DFT results

According to HSE06, Au on Si's site next to Se on Si's site in diamond cubic Si (Fd-3m) (charge 0, spin 1/2, about Cs symmetry, nucleus: Au with 3 Si at 2.35 to 2.37 Å and 1 Se at 2.76 Å, part of the defect and with the most spin) (remark: transition-metal guests' couplings missed their lab check; sensitive to the k-mesh; the orbital term is left out, and may be large) has a smallest-magnitude principal value of the ¹⁹⁷Au hyperfine tensor of -4.05 MHz, a middle-magnitude ¹⁹⁷Au hyperfine A-tensor eigenvalue of -61.6 MHz, a ¹⁹⁷Au principal hyperfine coupling constant of largest magnitude of -71.1 MHz and a ¹⁹⁷Au isotropic hyperfine constant, core-polarization contribution of -6.00 MHz.